Simulation summary

the InxAl1−xP (x = 0.0625)/AlxGa1−xP (x = 0.375) heterojunction, pseudomorphic on GaP(001) was studied in HSE06 + SOC, where its conduction band offset of Al0.375Ga0.625P with respect to In0.0625Al0.9375P equals 0.348 eV, its valence band offset of In0.0625Al0.9375P with respect to Al0.375Ga0.625P equals -0.283 eV, its calculated band gap of In0.0625Al0.9375P equals 2.150 eV and its calculated band gap of Al0.375Ga0.625P equals 2.215 eV.